Computed values

GGA-PBEsol predicts that HfO8PbZr2 (I-42m) (remark: doubtful: the cell and its end members may not have kept one structure) has an energy of mixing ΔE_mix (reference states: Zr3PbO8 and Hf3PbO8, both in space group I-42m) of -1.211 meV/atom.